With DFT (PBEsol), we obtain for BaBi in No. 187 a theoretical energy band gap of 0.00 eV.
With rVV10, we obtain for Cu2CrBr6 in R-3 (on the lattice of Cu2MoBr6) a magnetic moment of 0.23 μB/atom.
With HSEsol, we obtain for BaAgSn in No. 129 an average DOS within approximately ±0.2 eV of the Fermi level of 0.622 states/eV per atom.
Calculations on ZnZr in No. 164 with hybrid DFT (HSE06) yield an average DOS within approximately ±0.2 eV of the Fermi level of 0.547 states/eV per atom and a ⟨vF⟩ of 3.835 10⁵ m/s.
Calculations on Nb6Mo in No. 12 with hybrid DFT (HSE06) yield a softest optical mode frequency at q = 0 (negative if unstable) of 82.88 cm⁻¹.
Calculations on ZrPtO4 in I41md with DFT (PBEsol) yield an electron effective mass of 1.14 m_0.
Calculations on ordered Sr0.5Ca0.5La2InN in No. 139 with optB86b-vdW yield an average DOS within approximately ±0.2 eV of the Fermi level of 0.531 states/eV per atom.
With HISS, we obtain for K2TeBr4I2 in No. 87 a single-crystal elastic constant C13 of 7.54 GPa, a single-crystal elastic constant C33 of 19.00 GPa, a single-crystal elastic constant C44 of 5.90 GPa, a Hill-averaged Poisson ratio of 0.275, a longitudinal wave speed cL in a polycrystal of 1.948 km s⁻¹ and a polycrystalline shear wave velocity of 1.085 km s⁻¹.